Calculated properties

With HSE, we obtain for Zr substituting for Y (17-fold site) in Y3Ag3Ga8 (C2/m) (1 in 6) a density of states within about 0.4 eV of the Fermi level of 0.265 states/eV per atom.
With rev-vdW-DF2, we obtain for a Nb substitutional on Hf in Hf2Ge (I4/mcm) (1 out of 16) a density of states within about 0.4 eV of the Fermi level of 0.404 states/eV per atom.
Calculations on a Zr substitutional on Ta (site 3 of 4) in HfTa2WC4 (R3m) (x_Zr = 6.25%) with AM05 (remark: doubtful: the cells may differ in a second way, such as a distortion that only some of them made, so their differences needn't come from the stated change) yield a density of states within about 0.4 eV of the Fermi level of 0.281 states/eV per atom.
Calculations on Ni6InPdSn3Sb (Pmm2) with vdW-DF2 yield a density of states within about 0.4 eV of the Fermi level of 0.714 states/eV per atom and an energy of mixing from Ni6In2Sn3Sb and Ni6Pd2Sn3Sb in the Pmm2 structure of -6.582 meV/atom.
Calculations on a Cd substitutional on Au (4-fold site) in La2PdAu3Ge4 (C222) (1 out of 9) with GGA-PBEsol yield a density of states within about 0.4 eV of the Fermi level of 0.400 states/eV per atom.
Calculations on a W substitutional on Ta in ordered Ta0.5Nb0.5Mo (P4/mmm) (1 out of 8) with HISS yield a density of states within about 0.4 eV of the Fermi level of 0.571 states/eV per atom.
With HSE, we obtain for Mg3YCu8 (P1) a density of states within about 0.4 eV of the Fermi level of 0.384 states/eV per atom.
Calculations on Fe substituting for Mn in YMnGe (Pnma) (1 in 8) with r²SCAN yield a density of states within about 0.4 eV of the Fermi level of 0.599 states/eV per atom, a spin polarisation near the Fermi level of -3.64 %, a net spin moment of the cell of 0.870 μB and a largest spin moment on one atom of 3.647 μB.